Task: estimate the r2SCAN+rVV10 result for one He atom in amorphous SiO2 (densified) (at one cell's lowest site, centred 2.76 Å from the nearest atom of the undisturbed glass, closest contact He to O 2.78 Å) (remark: not checked against measurements; the glass is a bond-switching model).
Answer: binding energy of the dissolved species in the host (free gas as zero, negative if bound) -0.03 eV and ZPE correction to the solution energy 0.02 eV